Sn4Se5S3 in Cm, Cm order with 50% unlike pairs by PBE+D3(BJ) → formation energy from the elements -0.44 eV/atom